Calculated properties

amorphous In-Ga-Zn-O (In:Ga:Zn = 2:1:3), O atom (bonded to 2 In and 2 Zn; 2.83 Å from the defect) at interstitial H (charge -1; as H on metal; nearest metals Zn at 1.7 Å, Zn at 1.7 Å, Zn at 2.5 Å, Zn at 2.7 Å and In at 3.0 Å)
functional: DFT-r2SCAN
remark: not checked against measurements; a learned potential made the glass; usually not the lowest form at this charge; includes a lasting rearrangement of the glass; without the cell's charged background, about 0.2 eV higher per unit of positive charge; with the core hole its sign may differ
initial-state ΔBE(O 1s) vs. the O mean in the defect-free film: 0.61 eV
initial-state O 1s core-level binding energy shift relative to the same atom in the defect-free structure: 0.04 eV

amorphous In-Ga-Zn-O (In:Ga:Zn = 4:1:1), O atom (bonded to 2 In and 1 Ga; 2.71 Å from the defect) at interstitial H (charge +1; as a hydroxyl; nearest metals Ga at 2.3 Å, Ga at 2.6 Å, In at 2.7 Å, Zn at 3.2 Å and In at 3.2 Å)
functional: DFT-r2SCAN
remark: not checked against measurements; a learned potential made the glass; without the cell's charged background, about 0.2 eV higher per unit of positive charge; with the core hole its sign may differ
initial-state ΔBE(O 1s) vs. the O mean in the defect-free film: 0.04 eV
initial-state O 1s core-level binding energy shift relative to the same atom in the defect-free structure: -0.04 eV

amorphous Ga-Zn oxide (Ga:Zn = 1:5), O atom (bonded to 1 Ga and 3 Zn; 2.82 Å from the defect) at interstitial H (charge -1; as H on metal; nearest metals Zn at 1.6 Å, Zn at 1.7 Å, Zn at 2.7 Å, Zn at 2.9 Å and Zn at 3.0 Å)
functional: DFT-r2SCAN
remark: not checked against measurements; a learned potential made the glass; usually not the lowest form at this charge; includes a lasting rearrangement of the glass; without the cell's charged background, about 0.2 eV higher per unit of positive charge; with the core hole its sign may differ
initial-state ΔBE(O 1s) vs. the O mean in the defect-free film: 0.17 eV
initial-state O 1s core-level binding energy shift relative to the same atom in the defect-free structure: 0.03 eV

amorphous oxide of In and Ga in the atomic ratio 2:1, O atom (neighbours Ga at 2.03 Å (which has 5 O), In at 2.08 Å (4 O), In at 2.14 Å (6 O); 2.39 Å from the defect) at an O vacancy (charge +2; the missing O was bonded to 4 In; nearest metals In at 2.2 Å, In at 2.4 Å, In at 2.6 Å, In at 2.7 Å and In at 3.5 Å)
functional: DFT-r2SCAN
remark: not checked against measurements; a learned potential made the glass; without the cell's charged background, about 0.2 eV higher per unit of positive charge; with the core hole its sign may differ
initial-state ΔBE(O 1s) vs. the O mean in the defect-free film: -0.04 eV
initial-state O 1s core-level binding energy shift relative to the same atom in the defect-free structure: 0.74 eV

amorphous oxide of In and Zn in the atomic ratio 1:3, O atom (bonded to 1 In and 3 Zn; 3.64 Å from the defect) at interstitial H (charge +1; as a hydroxyl; nearest metals Zn at 2.4 Å, Zn at 2.4 Å, Zn at 2.5 Å, Zn at 2.5 Å and In at 3.0 Å)
functional: DFT-r2SCAN
remark: not checked against measurements; a learned potential made the glass; includes a lasting rearrangement of the glass; without the cell's charged background, about 0.2 eV higher per unit of positive charge; with the core hole its sign may differ
initial-state ΔBE(O 1s) vs. the O mean in the defect-free film: 0.07 eV
initial-state O 1s core-level binding energy shift relative to the same atom in the defect-free structure: 0.30 eV

amorphous oxide of In and Zn in the atomic ratio 5:1, O atom (neighbours Zn at 2.02 Å (which has 5 O), In at 2.14 Å (6 O), In at 2.24 Å (5 O), In at 2.29 Å (5 O)), defect-free, quenched sample 4
functional: DFT-r2SCAN
remark: not checked against measurements; a learned potential made the glass
initial-state ΔBE(O 1s) vs. the O mean in the defect-free film: 0.46 eV

InGaZnO4 (amorphous, quench rate = 270 K/ps), O atom (bonded to 1 In, 1 Ga and 1 Zn; 3.48 Å from the defect) at an O vacancy with one H 4.0 Å away (charge -1; as H on metal; the missing O was bonded to 2 In and 1 Ga; the metals nearest to the vacant site are Zn at 1.7 Å, In at 2.0 Å, In at 2.5 Å, Zn at 3.0 Å and Ga at 3.5 Å)
functional: DFT-r2SCAN
remark: not checked against measurements; a learned potential made the glass; it may ionize in a larger cell; metals trap two of the electrons, and in HSE06 such forms are almost never as stable as charge +1; without the cell's charged background, about 0.2 eV higher per unit of positive charge; with the core hole its sign may differ
initial-state ΔBE(O 1s) vs. the O mean in the defect-free film: 0.11 eV
initial-state O 1s core-level binding energy shift relative to the same atom in the defect-free structure: 0.08 eV

non-crystalline Ga2O3, O atom (neighbours Ga at 1.89 Å (which has 4 O), Ga at 1.92 Å (4 O), Ga at 1.93 Å (5 O); 2.17 Å from the defect) at an O vacancy holding one H (charge +1; as H on metal; the missing O was bonded to 3 Ga; nearest metals Ga at 1.9 Å, Ga at 2.0 Å, Ga at 2.4 Å, Ga at 2.8 Å and Ga at 3.6 Å)
functional: DFT-r2SCAN
remark: not checked against measurements; a learned potential made the glass; without the cell's charged background, about 0.2 eV higher per unit of positive charge; with the core hole its sign may differ
initial-state ΔBE(O 1s) vs. the O mean in the defect-free film: 0.46 eV
initial-state O 1s core-level binding energy shift relative to the same atom in the defect-free structure: 1.00 eV

amorphous Ga-Zn oxide (Ga:Zn = 1:1), O atom (bonded to 4 Zn; 3.72 Å from the defect) at an O vacancy (charge +2; the missing O was bonded to 3 Ga; nearest metals Ga at 1.8 Å, Ga at 1.8 Å, Ga at 2.3 Å, Zn at 3.3 Å and Zn at 3.4 Å)
functional: DFT-r2SCAN
remark: not checked against measurements; a learned potential made the glass; includes a lasting rearrangement of the glass; without the cell's charged background, about 0.2 eV higher per unit of positive charge; with the core hole its sign may differ
initial-state ΔBE(O 1s) vs. the O mean in the defect-free film: -0.29 eV
initial-state O 1s core-level binding energy shift relative to the same atom in the defect-free structure: -0.15 eV

amorphous In-Ga oxide (In:Ga = 1:2), O atom (bonded to 3 Ga; 2.79 Å from the defect) at an O vacancy holding one H (charge +1; as H on metal; the missing O was bonded to 3 Ga; nearest metals Ga at 1.7 Å, Ga at 1.9 Å, Ga at 2.2 Å, In at 3.2 Å and Ga at 3.7 Å)
functional: DFT-r2SCAN
remark: not checked against measurements; a learned potential made the glass; includes a lasting rearrangement of the glass; without the cell's charged background, about 0.2 eV higher per unit of positive charge; with the core hole its sign may differ
initial-state ΔBE(O 1s) vs. the O mean in the defect-free film: 0.79 eV
initial-state O 1s core-level binding energy shift relative to the same atom in the defect-free structure: 0.59 eV

amorphous oxide of In and Zn in the atomic ratio 1:2, O atom (of a hydroxyl; neighbours Zn at 2.05 Å (which has 4 O), In at 2.14 Å (5 O); H at 0.965 Å; 0.97 Å from the defect) at interstitial H (charge -1; as a hydroxyl; nearest metals Zn at 2.7 Å, In at 2.7 Å, Zn at 2.8 Å, Zn at 3.1 Å and Zn at 3.1 Å)
functional: DFT-r2SCAN
remark: not checked against measurements; a learned potential made the glass; it may ionize in a larger cell; metals trap two of the electrons, and in HSE06 such forms are almost never as stable as charge +1; includes a lasting rearrangement of the glass; without the cell's charged background, about 0.2 eV higher per unit of positive charge; with the core hole its sign may differ
initial-state ΔBE(O 1s) vs. the O mean in the defect-free film: 0.68 eV
initial-state O 1s core-level binding energy shift relative to the same atom in the defect-free structure: 0.69 eV

amorphous In-Ga-Zn-O (In:Ga:Zn = 1:3:2), O atom (bonded to 2 In, 1 Ga and 1 Zn; 2.91 Å from the defect) at interstitial H (charge -1; as a hydroxyl; nearest metals Zn at 2.3 Å, Zn at 2.4 Å, Ga at 2.6 Å, In at 2.6 Å and In at 3.0 Å)
functional: DFT-r2SCAN
remark: not checked against measurements; a learned potential made the glass; metals trap two of the electrons, and in HSE06 such forms are almost never as stable as charge +1; without the cell's charged background, about 0.2 eV higher per unit of positive charge; with the core hole its sign may differ
initial-state ΔBE(O 1s) vs. the O mean in the defect-free film: -0.48 eV
initial-state O 1s core-level binding energy shift relative to the same atom in the defect-free structure: -0.25 eV

amorphous In-Ga-Zn-O (In:Ga:Zn = 1:4:1), O atom (bonded to 2 Ga and 1 Zn; 3.55 Å from the defect) at an O vacancy holding one H (charge -1; as H on metal; the missing O was bonded to 1 In, 1 Ga and 1 Zn; nearest metals Ga at 1.5 Å, In at 1.8 Å, Zn at 2.3 Å, In at 3.4 Å and Ga at 3.6 Å)
functional: DFT-r2SCAN
remark: not checked against measurements; a learned potential made the glass; metals trap two of the electrons, and in HSE06 such forms are almost never as stable as charge +1; without the cell's charged background, about 0.2 eV higher per unit of positive charge; with the core hole its sign may differ
initial-state ΔBE(O 1s) vs. the O mean in the defect-free film: -0.17 eV
initial-state O 1s core-level binding energy shift relative to the same atom in the defect-free structure: 0.13 eV

amorphous In-Ga-Zn-O (In:Ga:Zn = 1:2:1), O atom (bonded to 1 Ga and 2 Zn; 2.77 Å from the defect) at an O vacancy (charge 0; the missing O was bonded to 1 In, 1 Ga and 1 Zn; nearest metals Ga at 1.7 Å, Zn at 1.7 Å, In at 2.9 Å, Ga at 3.1 Å and Ga at 3.2 Å)
functional: DFT-r2SCAN
remark: not checked against measurements; a learned potential made the glass; includes a lasting rearrangement of the glass; with the core hole its sign may differ
initial-state ΔBE(O 1s) vs. the O mean in the defect-free film: -0.62 eV
initial-state O 1s core-level binding energy shift relative to the same atom in the defect-free structure: -0.26 eV

amorphous In-Ga-Zn-O (In:Ga:Zn = 5:1:3), O atom (bonded to 3 In; 2.96 Å from the defect) at interstitial H (charge -1; as H on metal; nearest metals In at 1.8 Å, In at 1.9 Å, Zn at 2.8 Å, Ga at 2.9 Å and Zn at 3.2 Å)
functional: DFT-r2SCAN
remark: not checked against measurements; a learned potential made the glass; usually not the lowest form at this charge; without the cell's charged background, about 0.2 eV higher per unit of positive charge; with the core hole its sign may differ
initial-state ΔBE(O 1s) vs. the O mean in the defect-free film: -0.05 eV
initial-state O 1s core-level binding energy shift relative to the same atom in the defect-free structure: 0.11 eV

amorphous oxide of In and Zn in the atomic ratio 1:1, O atom (bonded to 2 In and 2 Zn; 3.26 Å from the defect) at an O vacancy (charge +2; the missing O was bonded to 4 In; nearest metals In at 1.7 Å, In at 2.5 Å, In at 2.7 Å, In at 2.7 Å and Zn at 3.5 Å)
functional: DFT-r2SCAN
remark: not checked against measurements; a learned potential made the glass; the structure isn't a minimum in HSE06; without the cell's charged background, about 0.2 eV higher per unit of positive charge; with the core hole its sign may differ
initial-state ΔBE(O 1s) vs. the O mean in the defect-free film: 0.22 eV
initial-state O 1s core-level binding energy shift relative to the same atom in the defect-free structure: 0.44 eV

amorphous oxide of In and Ga in the atomic ratio 1:5, O atom (bonded to 3 Ga; 2.81 Å from the defect) at an O vacancy holding one H (charge +1; as H on metal; the missing O was bonded to 3 Ga; nearest metals Ga at 1.5 Å, Ga at 1.9 Å, Ga at 3.4 Å, Ga at 3.6 Å and Ga at 3.6 Å)
functional: DFT-r2SCAN
remark: not checked against measurements; a learned potential made the glass; includes a lasting rearrangement of the glass; without the cell's charged background, about 0.2 eV higher per unit of positive charge; with the core hole its sign may differ
initial-state ΔBE(O 1s) vs. the O mean in the defect-free film: 0.38 eV
initial-state O 1s core-level binding energy shift relative to the same atom in the defect-free structure: -0.12 eV

amorphous In-Ga-Zn-O (In:Ga:Zn = 1:3:6), O atom (bonded to 2 Ga and 1 Zn; 3.29 Å from the defect) at an O vacancy holding one H (charge +1; as H on metal; the missing O was bonded to 2 Ga and 2 Zn; nearest metals Zn at 1.8 Å, Ga at 1.9 Å, Ga at 2.4 Å, Zn at 2.4 Å and Ga at 3.5 Å)
functional: DFT-r2SCAN
remark: not checked against measurements; a learned potential made the glass; without the cell's charged background, about 0.2 eV higher per unit of positive charge; with the core hole its sign may differ
initial-state ΔBE(O 1s) vs. the O mean in the defect-free film: 0.47 eV
initial-state O 1s core-level binding energy shift relative to the same atom in the defect-free structure: -0.12 eV

amorphous oxide of In and Ga in the atomic ratio 3:1, O atom (bonded to 4 In; 2.98 Å from the defect) at an O vacancy (charge 0; the missing O was bonded to 4 In; nearest metals In at 1.8 Å, In at 2.0 Å, In at 2.4 Å, In at 2.6 Å and In at 3.3 Å)
functional: DFT-r2SCAN
remark: not checked against measurements; a learned potential made the glass; it may ionize in a larger cell; with the core hole its sign may differ
initial-state ΔBE(O 1s) vs. the O mean in the defect-free film: -0.21 eV
initial-state O 1s core-level binding energy shift relative to the same atom in the defect-free structure: 0.10 eV

amorphous In-Ga-Zn-O (In:Ga:Zn = 10:1:1), O atom (neighbours Zn at 1.95 Å (which has 4 O), In at 2.18 Å (5 O), In at 2.20 Å (4 O), In at 2.20 Å (5 O); 2.47 Å from the defect) at interstitial H (charge -1; as H on metal; nearest metals In at 1.9 Å, In at 2.0 Å, Zn at 2.5 Å, In at 3.0 Å and In at 3.6 Å)
functional: DFT-r2SCAN
remark: not checked against measurements; a learned potential made the glass; usually not the lowest form at this charge; without the cell's charged background, about 0.2 eV higher per unit of positive charge; with the core hole its sign may differ
initial-state ΔBE(O 1s) vs. the O mean in the defect-free film: -0.17 eV
initial-state O 1s core-level binding energy shift relative to the same atom in the defect-free structure: -0.62 eV

amorphous In-Ga-Zn-O (In:Ga:Zn = 2:1:2), O atom (bonded to 2 In and 2 Ga; 2.90 Å from the defect) at an O vacancy holding two H (charge +2; as one H on metal and a hydroxyl; the missing O was bonded to 2 In and 1 Zn; nearest metals In at 1.8 Å, Zn at 2.5 Å, Zn at 2.7 Å, In at 2.8 Å and Zn at 3.2 Å)
functional: DFT-r2SCAN
remark: not checked against measurements; a learned potential made the glass; the structure isn't a minimum in HSE06; includes a lasting rearrangement of the glass; without the cell's charged background, about 0.2 eV higher per unit of positive charge; with the core hole its sign may differ
initial-state ΔBE(O 1s) vs. the O mean in the defect-free film: 0.69 eV
initial-state O 1s core-level binding energy shift relative to the same atom in the defect-free structure: -0.10 eV

amorphous oxide of In and Zn in the atomic ratio 1:5, O atom (bonded to 4 Zn; 2.87 Å from the defect) at an O vacancy (charge 0; the missing O was bonded to 4 Zn; nearest metals Zn at 1.6 Å, Zn at 1.8 Å, Zn at 1.8 Å, Zn at 2.2 Å and Zn at 2.7 Å)
functional: DFT-r2SCAN
remark: not checked against measurements; a learned potential made the glass; it may ionize in a larger cell; with the core hole its sign may differ
initial-state ΔBE(O 1s) vs. the O mean in the defect-free film: -0.24 eV
initial-state O 1s core-level binding energy shift relative to the same atom in the defect-free structure: -0.05 eV

amorphous oxide of In and Zn in the atomic ratio 2:1, O atom (bonded to 3 In; 3.25 Å from the defect) at interstitial H (charge -1; as a hydroxyl; nearest metals Zn at 2.5 Å, Zn at 2.6 Å, In at 2.7 Å, In at 2.8 Å and In at 2.9 Å)
functional: DFT-r2SCAN
remark: not checked against measurements; a learned potential made the glass; metals trap two of the electrons, and in HSE06 such forms are almost never as stable as charge +1; includes a lasting rearrangement of the glass; without the cell's charged background, about 0.2 eV higher per unit of positive charge; with the core hole its sign may differ
initial-state ΔBE(O 1s) vs. the O mean in the defect-free film: -0.12 eV
initial-state O 1s core-level binding energy shift relative to the same atom in the defect-free structure: -0.07 eV

amorphous oxide of In and Ga in the atomic ratio 1:1, O atom (bonded to 1 In and 2 Ga; 2.90 Å from the defect) at an O vacancy with one H 3.4 Å away (charge -1; as H on metal; the missing O was bonded to 3 In and 1 Ga; the metals nearest to the vacant site are In at 1.5 Å, In at 2.0 Å, Ga at 2.2 Å, In at 3.3 Å and Ga at 3.6 Å)
functional: DFT-r2SCAN
remark: not checked against measurements; a learned potential made the glass; metals trap two of the electrons, and in HSE06 such forms are almost never as stable as charge +1; without the cell's charged background, about 0.2 eV higher per unit of positive charge; with the core hole its sign may differ
initial-state ΔBE(O 1s) vs. the O mean in the defect-free film: 0.29 eV
initial-state O 1s core-level binding energy shift relative to the same atom in the defect-free structure: 0.00 eV